Calculated properties

Task: estimate the r²SCAN+rVV10 result for a cluster of 6 magnesium atoms on adsorbate-free CoSi2(111) whose surface is a Si-Co-Si trilayer (minimum-energy surface-parallel geometry).
Answer: minimum intra-cluster Mg-Mg bond length 2.88 angstrom, d_min(Co_surf) 2.50 angstrom, cluster net spin magnetic moment from Hirshfeld analysis 0.4 μ_B and adhesion energy of the cluster to the support, without cluster relaxation energy (positive = attractive) 13.13 eV